* CaNiSi3 [#65]: r²SCAN lattice constant a 3.903 Å, lattice constant b 21.27 Å, lattice constant c 4.018 Å, density 3.645 g/cm³, mean distance to the nearest neighbour 2.426 Å
* BiSb3As4Se4 [#8]: r2SCAN+D3(BJ) lattice constant a 20.75 Å, lattice constant b 5.595 Å, lattice constant c 5.762 Å, density 6.138 g/cm³, mean distance to the nearest neighbour 2.590 Å, β of the conventional cell 105.8 °
* Ag2BiF8 [#12]: r2SCAN+D3(BJ) density of states within about 0.4 eV of the Fermi level 0.354 states/eV per atom
* K2Cd2STeSe [#8], +1.5% equibiaxial strain in (001): GGA-PBEsol volume 31.3 Å³ per atom
* Cd2Zn3S3Se2 [#160], +0.8% strain applied along the [0001] axis: Stillinger-Weber (force field) energy relative to the unstrained cell 0.536 meV/atom, uniaxial stress, positive in tension 0.916 GPa
* Hg2Be2S3Te [#99]: PET-OMat-S (machine-learned potential) (remark: without LO-TO splitting) top optical phonon 547 cm⁻¹
* MgHgZn2TeSe3 [Cm], +3% biaxial strain in the (001) plane: HSE lattice constant a 8.649 Å, lattice constant b 8.707 Å, lattice constant c 7.248 Å, density 5.456 g/cm³, mean distance to the nearest neighbour 2.561 Å, shortest distance from Mg to its first shell of neighbours 2.581 Å
* Cs3PSeS2 [Cc]: GGA-PBEsol energy relative to the Cm order with 67% unlike pairs -0.873 meV/atom